DFT results

## ZnSe (zinc selenide)
r²SCAN results
computed E_g: 1.90 eV
lab value: band gap = 2.58 eV (sphalerite, at Γ)

## intermetallic ZrIr2Cu [P4/mmm]
PET-OMat-S (machine-learned potential) results
V/N: 15.3 Å3/atom

## Ga2AlInO4 (gallium aluminum indium oxide) [R-3m], 1/1 superlattice
rSCAN results
remark: doubtful: it includes the strain energy of another functional's geometry
formation energy per atom: -1.82 eV per atom

## AgInSe2 [R3m]
r²SCAN results
electronic density of states near the Fermi level (within about 0.4 eV): 0.159 states/eV per atom

## intermetallic Nb2Fe [I4/mmm]
SevenNet-0 (machine-learned potential) results
remark: doubtful: it relaxed to a cell whose proportions differ from the given one's by over 8%
bulk elastic modulus: 214 GPa

## alpha-cristobalite SiO2 [P41212]
PBEsol results
reciprocal of the direction-averaged inverse hole effective mass: 1.786 mₑ

## intermetallic MnCo2Sn [P4/mmm]
vdW-DF2 results
electronic density of states near the Fermi level (within about 0.4 eV): 0.726 states/eV per atom
spin polarization ratio near the Fermi energy: 14.79 %
max. atomic spin moment m_s: 3.204 μ_B
lab value: MnCo2Sn (L2_1, Fm-3m): ordered moment = 3.6 μB (for Mn)

## intermetallic MnSnNi6 [P4/mmm], 1/1 superlattice
PBEsol results
magnetic moment: 0.57 Bohr magnetons per atom

## PdTeSe [P-3m1], 2/2 superlattice
LDA results
V/N: 21.1 Å3/atom

## ZrNbMo2Si2 (zirconium niobium molybdenum silicide) [Pmn21]
HISS results
V/N: 15.8 Å3/atom

## Y2Si3Ge3 [Amm2], 1 + 1 superlattice
r²SCAN results
Si–neighbour distance averaged over the 2 closest atoms: 2.514 angstrom

## intermetallic RhAuCd2In2 [P4mm], 1/1 superlattice
PBEsol results
formation energy per atom: -0.16 eV per atom

## MgCdCo2Ni2In2 [P-4m2], 1/1 superlattice
PBEsol results
electronic density of states near the Fermi level (within about 0.4 eV): 0.730 states/eV per atom
spin polarization ratio near the Fermi energy: -11.99 %
max. atomic spin moment m_s: 0.417 μ_B

## Sr2MgZnP2F2 [P-4m2], 1/1 superlattice
PBEsol results
absorption edge at α = 10 μm⁻¹: 2.864 eV
optical reflectivity at a wavelength of 589 nm: 26.21 %
n(589 nm): 3.094
extinction coefficient k at 589 nm: 0.106
n(193 nm): 0.887
extinction coefficient k at 193 nm: 1.989

## ZrGeO4 [Cmmm]
PBEsol results
formation energy per atom: -2.56 eV per atom

## intermetallic ZrRhPdAg [Pmmm]
SOGGA results
electronic density of states near the Fermi level (within about 0.4 eV): 0.311 states/eV per atom